Simulation summary

| Compound | Space group | Theory | Remark | ΔEf [eV/atom] |
|---|---|---|---|---|
| MoGaOCl₄ | #5 | HSE | doubtful: it includes the strain energy of another functional's geometry | -1.12 |
| NaBaSF | #129 | GGA-PBEsol | - | -2.39 |
| CsZnBiBr6 | P312 | r2SCAN+D3(BJ) | - | -1.33 |
| MgHgO₂ | #166 | SCAN+rVV10 | - | -1.76 |
| Mo₂BSn | #194 | r2SCAN+SOC | - | -0.10 |
| Sr₂BiTaO₆ | #225 | r²SCAN | - | -2.65 |
| Ba₂Ag₂Al | #71 | GGA-PBEsol | - | -0.24 |
| SrMgZnN₂ | #107 | MACE-MPA-0 (machine-learned potential) | - | -0.36 |
| W₃MoSi₂C₆ | #156 | r²SCAN | - | 0.31 |
| RuTaO₄ | #109 | SevenNet-l3i5 (machine-learned potential) | - | -1.95 |
| Cd₄S₃Se | #8 | rev-vdW-DF2 | - | -0.70 |
| HfTiSe₄ | #31 | GGA-PBEsol | - | -1.04 |
| Hg₅ZnSe₂Te₄ | #156 | MACE-MPA-0 (machine-learned potential) | - | -0.24 |
| PdTe₅ | #10 | r²SCAN | - | -0.14 |
| ScPd2Ga | P4/mmm | TM | - | -0.76 |
| Si3Al5 | Cmmm | PET-OMAD-S (machine-learned potential) | - | 0.11 |